Computed values

Calculations on monoclinic AsCa3I2MgP (No. 6) with GGA-PBEsol yield a longitudinal wave velocity of the polycrystalline aggregate of 3.993 km s⁻¹, a polycrystalline transverse sound velocity of 2.301 km s⁻¹ and a Debye temperature Θ_D from the average sound velocity of 249.6 K. Calculations on tetragonal LiRbTe (No. 129) with r²SCAN yield a CBM effective mass of 0.26 m_e.